Within r²SCAN+D3(BJ), Nb₃S₄Se₄Ti (space group P3m1) is found to have a cell parameter a of 3.404 Å, a c lattice constant of 25.07 Å, a volumetric mass density of 5.088 g/cc, a mean nearest-neighbour distance of 2.507 Å, a d_min(Ti–first shell) of 2.420 Å and a longest Ti bond length in the first coordination shell of 2.578 Å.

Within DFT-HSE06, Hf2WS5Te (space group P3m1) (remark: doubtful: it includes the strain energy of another functional's geometry) is found to have a formation energy from the elements of -1.08 eV/atom.

Within HSE06+D3, ClN₃ (space group Cmc2₁) (4 GPa) is found to have a calculated E_g^dir of 3.547 eV and a hole effective mass (harmonic mean over directions) of 5.368 m0.

Within DFT-PBEsol, In₆Mg₂N (space group Fm3̄m) is found to have a cell volume per atom of 22.9 Å³/atom.

Within PET-MAD-S 1.6+D3(BJ) (machine-learned potential), CdSe₃TeZn₃ (space group Imm2) is found to have a bulk modulus B of 55 GPa.

Within PET-OMat-S (machine-learned potential), AlMg₂NaSe₄ (space group I4̄2m) is found to have a cell volume per atom of 27.2 Å³/atom.

Co₂Mn₃Ni₄Pt₃ (space group P2/m) was studied in DFT-PBEsol, where its cell volume per atom equals 12.2 Å³/atom.

Within DFT-PBEsol, Cd₃Se₄Sn (space group I4/mmm) is found to have a D(E) averaged from about 0.2 eV below to about 0.2 eV above E_F of 0.181 states/eV per atom.

Mo₄Ta₃ (space group I4/mmm) (lattice parameters set to Ta₃V₄ values) was studied in DFT-r2SCAN, where its mean nearest-neighbour distance equals 2.692 Å and its mean radius of the first coordination shell around the molybdenum site equals 2.822 Å.

V2Sn3S3Se7 (space group P3m1) was studied in r²SCAN+D3(BJ), where its magnetic moment equals 0.14 Bohr magnetons per atom.

Within MS-PBEl, AlHf₂ (space group Cmcm) is found to have a D(E) averaged from about 0.2 eV below to about 0.2 eV above E_F of 0.765 states/eV per atom.

Within PET-OMAD-S (machine-learned potential), HgPb₅Se₆ (space group C2/m) (+0.75% equibiaxial strain in (001)) is found to have a cell volume per atom of 27.6 Å³/atom.

MoS₅SeTa₂ (space group Cm) was studied in r²SCAN+D3(BJ), where its D(E) averaged from about 0.2 eV below to about 0.2 eV above E_F equals 0.581 states/eV per atom.

C₂Ta₃Ti (space group C2/m) was studied in DFT-r2SCAN, where its D(E) averaged from about 0.4 eV below to about 0.4 eV above E_F equals 0.509 states/eV per atom.

Within WC, Cs₃F₆Sc (space group Fm3̄m) is found to have a cell volume per atom of 21.7 Å³/atom.

UNiGa5 (space group P4/mmm) was studied in DFT-PBEsol (remark: not the ground state), where its formation energy from the elements equals -0.32 eV/atom.

Al₆As₂PSb₃ (space group Cm) was studied in PET-MAD-S 1.6 (machine-learned potential), where its formation energy from the elements equals -0.40 eV/atom.

Within DFT (LDA), F₆Tc (space group R3̄) (1 GPa) is found to have a D(E) averaged from about 0.2 eV below to about 0.2 eV above E_F of 1.611 states/eV per atom.

Within GFN1-xTB (tight binding), As₄B₅P (space group R3m) is found to have a m_e* of 0.38 m0.

Within DFT-HSE06, BaSe (space group Pm-3m) is found to have a calculated E_g^dir of 2.309 eV and a hole effective mass (harmonic mean over directions) of 0.374 m0. Experimentally, BaSe (NaCl type, Fm-3m) has a smallest direct gap of 3.66 eV (single crystal, 2 K, direct gap at X point).

InBN2 (space group R3m) was studied in DFT-PBEsol, where its m_e* equals 0.17 m0.

Within DFT-HSE06, Ba₂Lu₂O₅ (space group P4/mmm) is found to have a cell parameter a of 4.311 Å, a c lattice constant of 8.357 Å, a volumetric mass density of 7.531 g/cc and a mean nearest-neighbour distance of 2.306 Å.

Within DFT-r2SCAN, CdGeRb₂Se₄ (space group C2) (remark: doubtful) is found to have a hole effective mass (harmonic mean over directions) of 1.437 m0.

Sn5S4Se (space group I4/m) was studied in DFT-PBEsol, where its volumetric mass density equals 5.479 g/cc, its mean nearest-neighbour distance equals 2.858 Å, its cell parameter a equals 9.156 Å, its c lattice constant equals 5.790 Å and its ⟨d⟩ from the Sn site to its 6 NNs equals 2.896 Å.